DFT results

rhombohedral ScHfN2 [R-3m, rhombohedral], (10-14) surface; PET-MAD, on structures that it relaxed and DFT didn't (remark: on (10−14), next to Hf and N); MLIP activation barrier Ea for H2 dissociation from the gas phase at MLIP-optimized geometries 0.74 eV; dissociation barrier of adsorbed H2 (MLIP, on MLIP-relaxed structures) 0.81 eV; ETS for H2 dissociation (relaxed and evaluated with an ML potential) 0.74 eV; H2 dissociation final-state energy EFS (adjacent fragments, ML potential energies and geometries) 0.57 eV
monoclinic BiScSe3 [P2_1/m, monoclinic], (10-1) surface; r²SCAN; surface energy per unit area 0.26 J/m²
cubic CsScO2 [Fd-3m, cubic]; DD-r2SCANH with spin-orbit coupling; minimum direct energy gap less the fundamental gap with the dielectric-dependent hybrid DD-r²SCANH 0.00 eV
tetragonal Pt5ZnSi [P4/mmm, tetragonal], (001) surface; r²SCAN; surface energy per unit area 1.73 J/m²